First-principles data

crystal	symmetry	functional	remark	computed band gap [eV]
BErPt<sub>2</sub>	P6<sub>2</sub>22	DFT (r2SCAN)	4f levels left out	0.00
ordered Cs<sub>0.5</sub>K<sub>0.5</sub>SnF<sub>3</sub>	Fm-3m	DFT (r2SCAN)	-	1.82